Simulation summary

Q: What does PET-OMAD-S (machine-learned potential) give for WPt2Al [P4/mmm]?
A: The K_0 is 245 GPa.

Q: What does DFT-r2SCAN give for GdAuZn2Ga [I-4m2, no. 119]?
A: The K_0 is 94 GPa.

Task: estimate the DFT-PBEsol result for SrCaMgPBi [Cmc2_1, no. 36].
Answer: K_0 38 GPa

Q: What does MACE-MPA-0 (machine-learned potential) give for TiAuAl [P-6m2, no. 187]?
A: The K_0 is 125 GPa.

Q: What does SevenNet-l3i5 (machine-learned potential) give for Cr2Pt4NiPd [I4/mmm, no. 139]?
A: The K_0 is 213 GPa.

Task: estimate the PET-OMAD-S (machine-learned potential) result for Hf3CN2 [Immm, no. 71].
Answer: K_0 252 GPa

Task: estimate the DFT (LDA) result for CoGaGe [F-43m, no. 216].
Answer: K_0 152 GPa

Q: What does rVV10 give for ZnAt2 [P-3m1, no. 164]?
A: The K_0 is 22 GPa.